DFT results

formula	symmetry	system	functional	remark	result	observed
monoclinic SnSi2Ge2O9	C2	-	DFT (PBEsol)	doubtful	CBM effective mass 2.08 m_e	-
monoclinic Fe2As2O7	C2/m	-	DFT (PBEsol)	-	ρ 4.726 g/cc; lattice constant a 6.271 Å; lattice angle β of the conventional cell 100.5 °	-
SrHfIrAl	F-43m	-	HSE06 hybrid DFT	-	calculated minimum vertical band gap 1.849 eV; hole eff. mass (directional harmonic avg.) 0.358 m_e	-
AgZn2GaSe4	I-42m	-2.4% uniaxial strain along [110]	HSE06 hybrid DFT	-	calculated band-gap energy 1.77 eV	-
tetragonal Nb3IrPt2	P4/mmm	-	rev-vdW-DF2	-	V/N 16.2 Å³/atom	-
hexagonal GeSiC2	P-6m2	under an applied pressure of 1.5 GPa	DD-RSH-CAM	-	calculated band-gap energy 2.14 eV	-
monoclinic Ba2Cu2STeSe	Cm	-	PET-OMAD-S (machine-learned potential)	-	incompressibility 46 GPa	-
rhombohedral In3Al2P3Sb2	R3m	-	optPBE-vdW	-	V/N 28.1 Å³/atom	-
TiVMoPt	F-43m	-	DFT (PBEsol)	-	V/N 14.5 Å³/atom	-
YAgS2	P3m1	-	PET-MAD-S 1.6+D3(BJ) (machine-learned potential)	-	lowest optical-branch frequency at the BZ center (negative for an imaginary mode) 56.65 cm-1	-
tetragonal Ba2Al7Ge	P-4m2	-	DFT (PBEsol)	-	incompressibility 56 GPa	-
tetragonal Fr2ZnF5	P4/mmm	-1% [110] uniaxial strain	HSE06 hybrid DFT	without LO-TO splitting	highest phonon wavenumber at q = 0 (without LO–TO splitting) 471 cm-1	-
alpha-ThSi2-type LaGe2	I41/amd	-	DFT-LDA	-	ΔHf -0.70 eV/atom	-
rhombohedral Ga3AlN2As2	R3m	-	r2SCAN meta-GGA	-	density of states within about 0.2 eV of the Fermi energy 0.108 states/eV per atom	-
Ta2Nb3CN4	P3m1	-	MACE-MPA-0 (machine-learned potential)	-	V/N 11.0 Å³/atom	-
γ-Nb4N3	I4/mmm	-	OFR2	doubtful: it includes the strain energy of another functional's geometry	ΔHf -1.21 eV/atom	-
tetragonal Ti4Ni4In2BiSb	I-4	-1% (001) biaxial strain	SOGGA11	-	calculated minimum vertical band gap 0.369 eV	-
tetragonal ScZnPO	P4/nmm	-	r2SCAN meta-GGA	-	V/N 14.7 Å³/atom	-
rhombohedral SrAg2PbCl6	R-3	-	r2SCAN meta-GGA	-	V/N 29.3 Å³/atom	-
rhombohedral Y2TeH4	R-3m	-	DFT-LDA	-	ΔHf -1.07 eV/atom	-
RbKNa2MgZn3P4	Cm	-	r2SCAN50	doubtful: it includes the strain energy of another functional's geometry	enthalpy of mixing ΔH_mix from the Fmm2 end members K2Na2MgZn3P4 and Rb2Na2MgZn3P4 3.151 meV/atom	-
orthorhombic beryllium silicon nitride	Pna21	biaxially strained by +1.6% in the (001) plane, cell otherwise fixed	evGW0@r2SCAN	-	calculated band-gap energy 7.07 eV	-
tetragonal SrLa2Cu	P4mm	lattice fixed to that of SrLa2Ag	PBEsol+D3(BJ)	-	density of states within about 0.2 eV of the Fermi energy 1.117 states/eV per atom; Fermi velocity averaged over the Fermi surface 2.729 10⁵ m/s	-
monoclinic Cu2TaNbO6	C2/m	-	MACE-MPA-0 (machine-learned potential)	-	shear sound speed (polycrystalline) 2.043 km/s; Debye temperature from elastic constants 278.5 K	-
monoclinic caesium ozonide	P21	lattice fixed to that of RbO3	r2SCAN meta-GGA	-	density of states within about 0.2 eV of the Fermi energy 0.987 states/eV per atom	-
orthorhombic Ga4NP2As	Pmm2	-	GFN1-xTB (tight binding)	-	V/N 20.2 Å³/atom	-
orthorhombic Sn3PbSi2	Imm2	+3.6% (100) biaxial strain	HSE06 hybrid DFT	-	calculated band-gap energy 0.00 eV	-
tetragonal indium monophosphide	I4/m	-	DFT-LDA	doubtful: it includes the strain energy of another functional's geometry	ΔHf 0.15 eV/atom	InP (F-43m): formation enthalpy = -88.7 kJ/mol (298 K)
tetragonal HfRu2In	P4/mmm	-	HSE06 hybrid DFT	-	calculated band-gap energy 0.00 eV	-
tetragonal Ru2AlGa	P4/mmm	-	DFT (PBEsol)	-	elastic stiffness c13 169.2 GPa; elastic stiffness c33 335.1 GPa; elastic stiffness c44 134.6 GPa; Poisson's ratio (Hill) 0.288; longitudinal wave speed cL in a polycrystal 6.316 km/s; shear sound speed (polycrystalline) 3.445 km/s	-
tetragonal HfVAl2	I4/mmm	-	OFR2	doubtful: it includes the strain energy of another functional's geometry	ΔHf -0.28 eV/atom	-
tetragonal sodium sulfhydrate	I4/m	+1.2% (001) biaxial strain	DFT (PBEsol)	-	static εr 10.7	-